Simulation summary

ωB97M-V//ωB97X-D3(BJ) gives the gas-phase dissociation InH(NH2)2⁺ → In(NH2)2⁺ + H (remark: not checked against measurements) a dissociation energy at 0 K of 1.28 eV.

ωB97M-V//ωB97X-D3(BJ) predicts that the gas-phase dissociation GaMe3(NCMe)⁻ → GaMe3⁻ + MeCN (NCMe: acetonitrile) (remark: not checked against measurements) has a dissociation energy at 0 K of 0.77 eV.

ωB97M-V//ωB97X-D3(BJ) gives the gas-phase dissociation HfEtCl3⁻ → HfEtCl2⁻ + Cl (remark: not checked against measurements) a dissociation energy at 0 K of 5.18 eV.

ωB97M-V//ωB97X-D3(BJ) gives the gas-phase dissociation SnMeEt⁻ → SnEt + CH3⁻ (remark: not checked against measurements) a dissociation energy at 0 K of 3.08 eV.